Formula  Case  Theory  Remark  Result
gas-phase reaction Al(N(CH3)2)2(MeCp) → AlH(N(CH3)2)(MeCp) + CH3NCH2  -  CCSD(T)//PBE0-D3(BJ)  not checked against measurements  reaction enthalpy ΔrH at T = 298 K 142.9 kJ mol⁻¹
gas-phase reaction ZnMe(OtBu) → ZnMe(OH) + Me2C=CH2  -  CCSD(T)//PBE0-D3(BJ)  not checked against measurements  reaction enthalpy ΔHr at T = 298 K 60.9 kJ mol⁻¹
gas-phase reaction Hf(CH3O)3Cp + SiH3OH → Hf(OSiH3)(CH3O)3 + CpH  second reactant: a molecular model of a lone silanol, in its smallest model; surface modeled: silica  ωB97M-V//ωB97X-D3(BJ)  not checked against measurements  enthalpy change of the reaction at 298 K -16.2 kJ mol⁻¹; Gibbs free energy of reaction at 100 °C and 1 bar -25.0 kJ mol⁻¹; Gibbs free energy of reaction at 200 °C and 1 bar -26.1 kJ mol⁻¹; Gibbs free energy of reaction at 300 °C and 1 bar -27.0 kJ mol⁻¹; Gibbs free energy of reaction at 400 °C and 1 bar -27.6 kJ mol⁻¹
the gas-phase reaction GaH2(SiMe3) → GaH + SiHMe3  -  r2SCAN-D4//PBE0-D3(BJ)  not checked against measurements  reaction enthalpy ΔHr at T = 298 K 76.9 kJ mol⁻¹
gas-phase reaction B(NEt2)3 + HF → BF(NEt2)2 + HNEt2  -  ωB97M(2)//PBE0-D3(BJ)  not checked against measurements  reaction enthalpy ΔHr at T = 298 K -69.3 kJ mol⁻¹
gas-phase reaction CH3CHCHC(CH3)O → CH3C(O)CHCHCH2 + H  -  rev-vdW-DF2//PBE0-D3(BJ)  not checked against measurements  reaction enthalpy ΔrH at T = 298 K 343.9 kJ mol⁻¹
the gas-phase silylation Rh(CH2CHCHCH2)Cp + SiH4 → Rh(CH2CHCHCH2)(SiH3) + CpH  -  r2SCAN-D4//ωB97X-D3(BJ)  not checked against measurements  enthalpy change of the reaction at 298 K 185.1 kJ mol⁻¹
gas-phase reaction SiH3OCH(CH2N(CH3)2)(CH3) → SiH3OCH(CH2NCH3)(CH3) + CH3  -  CCSD(T)//PBE0-D3(BJ)  not checked against measurements  reaction enthalpy ΔrH at T = 298 K 329.3 kJ mol⁻¹
the gas-phase reaction Al(CH3CH(CH3)O)(C2H5)2 → Al(C2H5)2(CH3) + CH3CHO  -  ωB97M(2)//PBE0-D3(BJ)  not checked against measurements  reaction enthalpy ΔrH at T = 298 K 178.0 kJ mol⁻¹
gas-phase reaction Al(hfac)I2 → AlI2 + hfac  hfac: hexafluoroacetylacetonate  ωB97M(2)//PBE0-D3(BJ)  not checked against measurements  reaction enthalpy ΔrH at T = 298 K 552.5 kJ mol⁻¹
the gas-phase reaction Co(acac)2 → Co(CH3C(O)CHCO)(acac) + CH3  acac: acetylacetonate  RPBE//PBE0-D3(BJ)  not checked against measurements; a ground state's spin is unsure  reaction enthalpy ΔrH at T = 298 K 245.2 kJ mol⁻¹
the gas-phase ligand exchange BCl3 + SiH4 → BHCl2 + SiH3Cl  -  CCSD(T)//ωB97X-D3(BJ)  not checked against measurements  enthalpy change of the reaction at 298 K -14.1 kJ mol⁻¹
gas-phase reaction Nb(CH3O)5 → NbH(CH3O)4 + HCHO  -  rev-vdW-DF2//PBE0-D3(BJ)  not checked against measurements  reaction enthalpy ΔrH at T = 298 K 201.0 kJ mol⁻¹
gas-phase reaction Zr(NHEt)(NMe2)3 → ZrH(NMe2)3 + HN=CHMe  -  r2SCAN-D4//PBE0-D3(BJ)  not checked against measurements  reaction enthalpy ΔHr at T = 298 K 181.6 kJ mol⁻¹
gas-phase reaction PEt3 → PHEt2 + C2H4  -  ωB97M(2)//PBE0-D3(BJ)  not checked against measurements  reaction enthalpy ΔHr at T = 298 K 117.1 kJ mol⁻¹
gas-phase protolysis Ir(acac)(CO)2 + CH3OH → Ir(CH3O)(CO)2 + Hacac  Hacac: acetylacetone (enol), acac: acetylacetonate  PW6B95-D3(BJ)//ωB97X-D3(BJ)  the same calculation in ωB97M-V missed its lab check on transition metals' reaction enthalpies  enthalpy change of the reaction at 298 K 141.2 kJ mol⁻¹
gas-phase reaction Ga(tBu)3 + HF → Ga(tBu)2F + isobutane  -  CCSD(T)//PBE0-D3(BJ)  -  reaction enthalpy ΔHr at T = 298 K -138.8 kJ mol⁻¹
gas-phase reaction AlH2(MeCp) → AlH + cyclo[C(CH3)CHCH2CHCH]  -  rev-vdW-DF2//PBE0-D3(BJ)  not checked against measurements  reaction enthalpy ΔrH at T = 298 K 192.1 kJ mol⁻¹
gas-phase reaction Ta(CH3)3Cl2 → Ta(CH2)(CH3)Cl2 + CH4  -  ωB97M(2)//PBE0-D3(BJ)  not checked against measurements  reaction enthalpy ΔrH at T = 298 K 53.4 kJ mol⁻¹
gas-phase reaction MoCl5 + NH3 → MoCl4(NH2) + HCl  -  ωB97M-V//PBE0-D3(BJ)  not checked against measurements  reaction enthalpy ΔHr at T = 298 K -22.2 kJ mol⁻¹; Gibbs energy change on reaction at 298 K and 1 bar -21 kJ mol⁻¹; Gibbs energy change on reaction at 500 K and 1 bar -21 kJ mol⁻¹; Gibbs energy change on reaction at 700 K and 1 bar -22 kJ mol⁻¹
gas-phase reaction MoCl4 + N2H4 → Mo(NH2NH)Cl3 + HCl  -  PW6B95-D3(BJ)//ωB97X-D3(BJ)  the same calculation in ωB97M-V missed its lab check on transition metals' reaction enthalpies  enthalpy change of the reaction at 298 K -7.7 kJ mol⁻¹
abstraction reaction SiH3I + H → SiH3 + HI in the gas phase  -  PW6B95-D3(BJ)//ωB97X-D3(BJ)  -  enthalpy change of the reaction at 298 K 14.6 kJ mol⁻¹
gas-phase reaction NbF4 → NbF3 + F  -  r2SCAN+rVV10//PBE0-D3(BJ)  not checked against measurements; a ground state's spin is unsure  reaction enthalpy ΔrH at T = 298 K 570.7 kJ mol⁻¹
gas-phase reaction Al(CH3CH(CH2)CH3)2(CH3O) → Al(CH3CH(CH2)CH3)(CH3O)(CH3) + CH3CHCH2  -  ωB97M-V//PBE0-D3(BJ)  this method missed its lab check  reaction enthalpy ΔrH at T = 298 K 77.6 kJ mol⁻¹
ligand-exchange pathway from SiF4 + Al(C2H5)3 to SiF3CH2CH3 + Al(C2H5)2F in the gas phase  -  PBE0-D3(BJ)//ωB97X-D3(BJ)  not checked against measurements  enthalpy change of the reaction at 298 K -76.8 kJ mol⁻¹
gas-phase reaction Mo(MeCp)(CO)2(NO) + SiH(NH2)3 → MoH(CO)2(NO) + Si(NH2)3(cyclo[C(CH3)CHCHCHCH])  second reactant: a molecular model of a hydride on nitride; surface modeled: silicon nitride  PBE0-D3(BJ)//ωB97X-D3(BJ)  not checked against measurements  enthalpy change of the reaction at 298 K 305.0 kJ mol⁻¹
gas-phase ligand exchange Ru(C2H5)Cp(CO)2 + Al(CH3)3 → Ru(CH3)Cp(CO)2 + Al(C2H5)(CH3)2  -  PW6B95-D3(BJ)//ωB97X-D3(BJ)  not checked against measurements  enthalpy change of the reaction at 298 K 13.4 kJ mol⁻¹
the gas-phase reaction AlH2(CH2CHCH2) → AlH + CH3CHCH2  -  optB88-vdW//PBE0-D3(BJ)  the same calculation in ωB97M-V missed its lab check  reaction enthalpy ΔrH at T = 298 K 132.7 kJ mol⁻¹
the gas-phase reaction CH3CH(CH3)CH(CH3)CH3 → CH3C(CH3)C(CH3)CH3 + H2  -  CCSD(T)//PBE0-D3(BJ)  not checked against measurements  reaction enthalpy ΔrH at T = 298 K 114.6 kJ mol⁻¹
gas-phase oxygen atom transfer reaction OsO4 + CO → OsO3 + CO2  -  ωB97M-V//ωB97X-D3(BJ)  this method missed its lab check on transition metals' reaction enthalpies  enthalpy change of the reaction at 298 K -143.3 kJ mol⁻¹; Gibbs free energy of reaction at 100 °C and 1 bar -148.4 kJ mol⁻¹; Gibbs free energy of reaction at 200 °C and 1 bar -149.5 kJ mol⁻¹; Gibbs free energy of reaction at 300 °C and 1 bar -150.6 kJ mol⁻¹; Gibbs free energy of reaction at 400 °C and 1 bar -151.6 kJ mol⁻¹
gas-phase reaction Mo(NEtMe)6 → MoH(NEtMe)5 + MeN=CHMe  -  PBE0-D3(BJ)  not checked against measurements  reaction enthalpy ΔHr at T = 298 K 117.1 kJ mol⁻¹; ΔS_rxn at 298 K and 1 bar 223 J/(mol K)
the gas-phase reaction NbI4 → NbI3 + I  -  rev-vdW-DF2//PBE0-D3(BJ)  not checked against measurements  reaction enthalpy ΔrH at T = 298 K 293.6 kJ mol⁻¹